First-principles data

B11 TiAu (P4/nmm), (001) surface
functional: RPBE
adsorption energy of S by RPBE: -1.18 eV

OsRe4TiN2(0001) surface (No. 164)
functional: RPBE
adsorption energy of S by RPBE: -1.29 eV